DFT results

Sc3TiN4 (Pm-3m, No. 221) by PET-OMat-S (machine-learned potential) => ΔE_f -1.90 eV/atom
La2ScInO6 (P21/c, No. 14) by r2SCAN (remark: doubtful: it includes the strain energy of another functional's geometry) => ΔE_f -3.37 eV/atom
TiVO4 (Cm, No. 8) by r²SCAN+rVV10 (remark: doubtful: it includes the strain energy of another functional's geometry) => ΔE_f -3.04 eV/atom
CoNiGe2 (Pmn21, No. 31) by r2SCAN => ΔE_f -0.18 eV/atom